First-principles data

Compound & Space group & Case & Functional & Remark & Result \\
\hline
TaO2Br & Cmcm & - & DD-RSH-CAM with spin-orbit coupling & - & offset of the lowest direct gap above the band gap calculated with DD-RSH-CAM 0.02 eV \\
Ti5Pt3 & #193 & - & PBEsol & - & net spin moment 0.0 μB per atom \\
CuSbTeSe & #186 & - & HSE06 & - & atomic volume 26 Å^3/atom \\
Be2B3C2N7 & #8 & - & the Bethe-Salpeter equation (on r2SCAN's bands) & - & S_1 exciton binding energy (BSE) 0.537 eV; exciton singlet–triplet splitting 409.2 meV; polarization-maximized oscillator strength of the lowest bright excitonic transition 8.5 per nm³; first bright exciton's total oscillator strength 2.84 per nm³; energy spacing from the lowest singlet exciton (S_1) to the first nondark one 0.000 meV; energy separation from S_1 to the first bright excitonic state 0.000 meV \\
V2BrClF4 & #10 & temperature: 300 & r2SCAN+U+rVV10 & without scattering by spins & average κ_L at room temperature without isotope scattering (r2SCAN+U, phonon BTE) 5.45 W/mK \\
NaCuSi & Pnma & (101) surface & r2SCAN & - & surface energy γ 0.6 J/m² \\
BaCu2TiTe4 & #152 & temperature: 600, bands: hse06, carriers: electrons, doping: 19 & AMSET without the carriers' screening of phonons (r2SCAN's bands fitted to HSE06's, with spin-orbit coupling) & - & n-type carrier mobility at 600 K computed with AMSET 5 cm²/Vs; electron mobility μ_e at 600 K along the second-highest-mobility axis (AMSET) 7 cm²/Vs; relative contribution of polar optical phonons to electron scattering in the pure crystal at 600 K 96 %; Fröhlich scattering rate for electrons in the pristine material at 600 K 170.3 per ps; μ_n from AMSET at 600 K and 10¹⁹ electrons/cm³ 4 cm²/Vs; n-type electrical conductivity from AMSET at a carrier density of 10¹⁹ cm⁻³ and T = 600 K 6 S/cm \\
SrSeF & #12 & (11-2) surface & r2SCAN+U & perhaps lowered by a distortion & surface energy γ 0.3 J/m² \\
NaCaTi2W2Co4GeAs5 & Pm & - & r2SCAN & - & atomic volume 17 Å^3/atom \\
Ge31Si & I-43m & - & r2SCAN & - & ΔH_f 0.0 eV/atom \\
MgCu2Ge & Cmcm & - & PBEsol & - & line resistivity at 8 nm linewidth and 300 K (square cross-section) 13.2 micro-ohm cm \\
Ra2TiSnO6 & #225 & start: HSE06, carriers: holes & G0W0 from HSE06, with spin-orbit coupling where it matters, averaged at 300 K, over all directions & - & average hole effective mass (G0W0) 1.35 m_0 \\
AgGaAl4 & Cmcm & - & optB86b-vdW & - & atomic volume 17 Å^3/atom \\
SrLa4Ti4O15 & P-3c1 & - & r2SCAN & - & net spin moment 0.0 μB per atom \\
KVCl6 & #148 & (10-10) surface & r2SCAN+rVV10 & - & surface energy γ 0.2 J/m² \\
K6Ta3Nb3O12(BO3)4 & #6 & - & HSE06 & - & calculated minimum vertical gap between the valence and conduction bands 4.00 eV; calculated electronic band gap E_g with SOC included 3.87 eV \\
Mg2Cu3Zn & #212 & - & r2SCAN & - & net spin moment 0.0 μB per atom \\
NiZnGa & #63 & - & r2SCAN & - & ΔH_f -0.2 eV/atom \\
stannite-type Cu2HgSiTe4 & - & temperature: 300, bands: hse06, carriers: holes, doping: 19 & strained cells' stresses (r2SCAN+rVV10) & - & longitudinal elastic stiffness given to AMSET 89 GPa \\
Sc2Ti3B10 & #191 & spin-orbit: if heavy & phonons alone in r2SCAN, at 300 K & - & phonon contribution to the electrical resistivity at room temperature at the r2SCAN level, with any spin-orbit coupling (SOC) correction included 9.43 micro-ohm cm; electron mean free path λ at room temperature (r2SCAN, with any SOC correction) 16.6 nm \\
CaBi2O6 & #162 & - & r2SCAN & - & maximum directional lattice thermal conductivity at room temperature from the Boltzmann transport equation with r2SCAN 8.25 W/mK \\
ordered Sn0.5Ge0.5Te & #9 & - & r2SCAN & - & lattice thermal conductivity along the a axis at room temperature from the Boltzmann transport equation with r2SCAN 1.38 W/mK; κ_L along b at room temperature (r2SCAN, phonon BTE) 1.61 W/mK; κ_ph ∥ c (300 K, BTE, r2SCAN) 1.64 W/mK; Λ_50 at room temperature (phonon BTE, r2SCAN) 9.2 nm; mean κ_lat at room temperature with no phonon–isotope scattering (r2SCAN phonon BTE) 1.47 W/mK; proportion of heat-carrying phonon scattering due to four-phonon interactions in an r2SCAN BTE calculation at room temperature 14.4 % \\
HfN & #194 & - & r2SCAN & - & minimum principal-axis plasma energy ħω_p,min 3.81 eV; middle principal plasma frequency normalised by the highest 0.79; solar absorptivity of a planar surface 25 %; visible light transmission (VLT) at 10 nm film thickness 40 %; localized surface plasmon resonance quality factor −ε_1/ε_2 at 633 nm 1.41; reflectance at 633 nm 78 % \\
Ge2Se3 & #164 & - & vdW-DF-cx & - & atomic volume 22 Å^3/atom \\
ZrNb2V2O6 & #63 & - & r2SCAN+U & - & shear modulus 127 GPa; elastic modulus 312 GPa \\
NaDy3Mn4B16 & #6 & - & r2SCAN & - & calculated density 6.57 g/cm³; energy relative to competing phases 50 meV/atom; DOS at the Fermi level 0.17 per eV per atom \\
Ca2ReC2 & #62 & - & r2SCAN & - & phonon-limited resistivity at room temperature along the most conductive direction (r2SCAN) 17.03 micro-ohm cm; ρ_max/ρ_min over crystal directions in r2SCAN 111.95; phonon contribution to the resistivity at 77 K (Ziman formula, r2SCAN meta-GGA) 6.02 micro-ohm cm; r2SCAN phonon-limited TCR at room temperature 0.422 % per K; τ_Drude (300 K, r2SCAN) 42.7 fs; unscreened plasma frequency ω_p from the r²SCAN functional 1.51 eV \\
InIr3S6 & #141 & - & r2SCAN+rVV10 & - & net spin moment 0.0 μB per atom \\
TaCuSi & #129 & - & r2SCAN, with independent particles & - & imaginary refractive index k of the film at 193 nm 2.29; n_film(193 nm) 2.02; film thickness required to reach an optical density of 3 at 193 nm 46 nm \\
Cu3Ta7O19 & P63/m & - & Meep, on r2SCAN+U with the gap of HSE06 & - & WGP ER (λ = 193 nm) 36.2 dB; WGP transmittance at 193 nm 26 % \\
Cd2GeSiP4 & I-4 & - & r2SCAN & - & shear modulus 41 GPa; elastic modulus 104 GPa \\
MnCoGe2 & P21 & double counting: fixed, bands: r2scan, kelvin: 600 & r2SCAN+DMFT at 600 K with a fixed double counting, paramagnetic, with an assumed rate for phonons & - & ρ_DMFT(600 K) 249 micro-ohm cm \\